First-principles data

Q: What does r2SCAN+rVV10 give for an Al atom (bonded to 2 C and Cl, and to O of the surface) of intact adsorbed AlMe2Cl on amorphous InGaZnO4 surface with OH at an areal density of 6.9 nm⁻² (surface concentration Γ = 0.86 nm⁻²) (remark: one small patch, and a learned potential made the glass; the surface is metastable, as it has a lower form; a bond of the surface opens)?
A: The d_min(Al–C) is 1.95 Å, the d_max(Al–C) is 1.97 Å, the d(Al–Cl) is 2.30 Å, the d(Al–O_surf) is 1.82 Å and the Δz above the uppermost heavy atom of the adsorbate-free surface is 1.3 Å.

Q: What does r2SCAN+rVV10 give for an Al atom (bonded to 3 C, and to Si and 2 Ti of the surface) of intact adsorbed AlMe3 on bare (001) surface of C54-TiSi2 (surface concentration Γ = 0.64 nm⁻²) (remark: the thin slab distorts; the surface is metastable, as it has a lower form; a bond of the surface opens)?
A: The d_min(Al–C) is 2.08 Å, the d_max(Al–C) is 2.12 Å, the d(Al–Si_surf) is 2.58 Å, the length of the shortest bond from aluminum to surface titanium is 2.93 Å, the longest adsorbate–surface Al–Ti bond is 3.00 Å and the Δz above the uppermost heavy atom of the adsorbate-free surface is 1.4 Å.

Task: estimate the r2SCAN+rVV10 result for an Al atom (bonded to 2 C and Cl, and to Ni of the surface) of intact adsorbed AlMe2Cl on bare NiAl(110) (coverage 1.08 per nm²).
Answer: d_min(Al–C) 1.96 Å, d_max(Al–C) 1.98 Å, d(Al–Cl) 2.36 Å, d(Al–Ni_surf) 2.49 Å and Δz above the uppermost heavy atom of the adsorbate-free surface 2.3 Å

Task: estimate the r2SCAN+rVV10 result for an Al atom (bonded to 3 C, and to Si and Co of the surface) of intact adsorbed AlMe3 on pristine CoSi2(111) terminated by a complete Si–Co–Si triple layer (surface concentration Γ = 0.91 nm⁻²) (remark: at best metastable, as a reacted form is lower).
Answer: d_min(Al–C) 1.95 Å, d_max(Al–C) 2.21 Å, d(Al–Si_surf) 2.54 Å, d(Al–Co_surf) 2.67 Å and Δz above the uppermost heavy atom of the adsorbate-free surface 2.2 Å

Task: estimate the r2SCAN+rVV10 result for an Al atom (bonded to 2 C, and to O and Ru of the surface) of intact adsorbed AlMe3 on Ru(0001), with a quarter layer of O in hcp hollows (2×2) (coverage 0.99 per nm²) (remark: partly dissociated, with a bond stretched by over 18%; at best metastable, as a reacted form is lower).
Answer: d_min(Al–C) 1.95 Å, d_max(Al–C) 2.14 Å, d(Al–O_surf) 1.86 Å, d(Al–Ru_surf) 2.61 Å and Δz above the uppermost heavy atom of the adsorbate-free surface 1.0 Å

Q: What does r2SCAN+rVV10 give for an Al atom (bonded to 3 C, and to N of the surface) of intact adsorbed AlMe3 on β-Si3N4(0001) slab terminated by 6.0 NH2 and 6.0 NH per square nanometer of surface (surface concentration Γ = 0.67 nm⁻²)?
A: The d_min(Al–C) is 1.98 Å, the d_max(Al–C) is 1.99 Å, the d(Al–N_surf) is 2.03 Å and the Δz above the uppermost heavy atom of the adsorbate-free surface is 2.0 Å.

Task: estimate the r2SCAN+rVV10 result for an Al atom (bonded to 3 C, and to 2 Ru and Al of the surface) of intact adsorbed AlEt3 on RuAl(110) (clean surface) (surface concentration Γ = 1.00 nm⁻²).
Answer: d_min(Al–C) 2.00 Å, d_max(Al–C) 2.20 Å, length of the shortest bond from aluminum to surface ruthenium 2.50 Å, longest adsorbate–surface Al–Ru bond 2.67 Å, bond length from adsorbate Al to surface Al 2.69 Å and Δz above the uppermost heavy atom of the adsorbate-free surface 2.1 Å

Q: What does r2SCAN+rVV10 give for an Al atom (bonded to 2 C and Cl, and to O of the surface) of intact adsorbed AlMe2Cl on clean m-HfO2(-111) (surface concentration Γ = 0.76 nm⁻²)?
A: The d_min(Al–C) is 1.94 Å, the d_max(Al–C) is 2.01 Å, the d(Al–Cl) is 2.30 Å, the d(Al–O_surf) is 1.76 Å and the Δz above the uppermost heavy atom of the adsorbate-free surface is 1.6 Å.

Task: estimate the r2SCAN+rVV10 result for an Al atom (in C2H6Al; bonded to 2 C, and to 2 O of the surface) of reacted AlMe2Cl (split into C2H6Al (on Al and O) and Cl (on Al)) on pristine surface of amorphous Al2O3 (surface concentration Γ = 0.90 nm⁻²) (remark: one small patch, and a learned potential made the glass; other products may be lower).
Answer: d_min(Al–C) 1.93 Å, d_max(Al–C) 2.07 Å, length of the shortest bond from aluminum to surface oxygen 1.81 Å, longest adsorbate–surface Al–O bond 1.83 Å and Δz above the uppermost heavy atom of the adsorbate-free surface 1.2 Å